Calculated properties

D019 NbCo₃ was studied in PBE (remark: doubtful: the average over energy may be far from the value at the Fermi level itself, and can even change the other way), where its DOS within ~0.4 eV of E_F equals 1.153 states/eV per atom.